First-principles data

## isolated slab with 8 metal-atom layers built from bulk P42/nmc HfO2 in the (112) orientation, 3.6 × 3.6 × 5.2 Å cell setting, each surface with 1 × (2 N in place of 3 O) per 36 Å² cell
one-shot HSE06 on r2SCAN+rVV10 orbitals and geometries results
remark: not checked against measurements; the bare film is only metastable; it may have no barrier to the lower form; only metastable
reaction energy per 3 O replaced by 2 N in the bare film, consuming NH3 and releasing H2O (negative if favorable): 3.756 eV
ionisation energy minus that of the adsorbate-free film (taken from the bulk valence band edge, mean of both sides): 0.06 eV

## polar o-phase (Pca21) Hf0.5Zr0.5O2 (001) film with 6 layers of metal ions and vacuum on both sides, polar axis c, Hf and Zr in alternate planes, with 2 × (O added as a peroxide) on each face per 26 Å² cell, faces named by its polarization as cut
LDA on r2SCAN+rVV10 geometries results
remark: not checked against measurements; the film left that phase as it relaxed, and what it became depends on the search; rough, as the bare film leaves this phase
surface peroxide formation energy E_f per extra O atom (bare slab reference, O2 reservoir, negative if favorable): -0.100 eV

## polar o-phase (Pca21) ZrO2 (011) film with 6 layers of metal ions and vacuum on both sides, c as polar axis, F⁻ bound to the positive polar surface and F on O sites of the negative one, areal density 1 per 38 Å² each
r2SCAN on r2SCAN+rVV10 geometries results
remark: not checked against measurements; the bare film is only metastable
energy change ΔE on adding charges to the faces of the bare film by uptake of HF and loss of H2O (per pair, negative when favoured): -4.091 eV